Computed values

Formula, System, Functional, Remark, Result
amorphous phase of In-Ga-Zn-O with 1:1:2 cation stoichiometry, "O atom (neighbours Zn at 1.88 Å (which has 4 O), Zn at 1.98 Å (4 O), Zn at 2.01 Å (4 O), In at 2.27 Å (5 O)), quenched, defect-free, sample ID 7, 1 eV broadening applied, energy calibrant: measured ZnO peak", r²SCAN with a full core hole, not checked against measurements; a learned potential made the glass, peak cross-section of the O K-edge absorption (1st of 5 peaks) 1.01 Mb; peak cross-section of the O K-edge absorption (2nd of 5 peaks) 0.82 Mb; peak cross-section of the O K-edge absorption (3rd of 5 peaks) 0.53 Mb; peak cross-section of the O K-edge absorption (4th of 5 peaks) 0.61 Mb; peak cross-section of the O K-edge absorption (5th of 5 peaks) 0.48 Mb
a-In-Zn-O (cation ratio In:Zn = 1:2), "O atom (neighbours Zn at 1.92 Å (which has 4 O), Zn at 1.98 Å (4 O), Zn at 1.98 Å (4 O), Zn at 1.99 Å (4 O)), 1 eV broadening applied, energies calibrated with the experimental ZnO peak, for defect-free quenched realization 7 after reorganising to a lower-energy structure", LAK with a full core hole on r²SCAN geometries, not checked against measurements; a learned potential made the glass, peak cross-section of the O K-edge absorption (1st of 4 peaks) 1.31 Mb; peak cross-section of the O K-edge absorption (2nd of 4 peaks) 0.62 Mb; peak cross-section of the O K-edge absorption (3rd of 4 peaks) 0.54 Mb; peak cross-section of the O K-edge absorption (4th of 4 peaks) 0.46 Mb